We ran r²SCAN on a sheet of niobium disulfide (bilayer, parallel stacking, S over S) and found that its vacuum work function is 5.5 eV.

When Nb (Im-3m) is measured, the band gap is 0 eV (a metal, no gap). We ran PBE+SOC on niobium (space group Im$\bar{3}$m, cubic) and found that its theoretical band gap is 0.0 eV.

When PtNiFe₄B₆ (space group C2/m) (m/n superlattice, m = 2, n = 2) is calculated with GGA-PBE, the density ρ is 8.879 g/cm3, the average nearest-neighbour interatomic distance is 1.978 Å, the lattice constant a is 7.374 Å, the length of lattice vector b is 2.930 Å, the unit-cell parameter c is 18.76 Å and the lattice angle β of the conventional cell is 90.03 deg.

We ran rev-vdW-DF2 on a sheet of MgSiS$_3$ (remark: doubtful) and found that its vacuum work function is 5.2 eV.